Zn2SSe(11-20) (space group P3m1), 7.9 Å slab by HSE06@PBE → E_vac − E_VBM 6.74 eV
NaSc2AgO4(010) (space group C2/m), 4.8 Å slab by LDA → E_vac − E_VBM 4.17 eV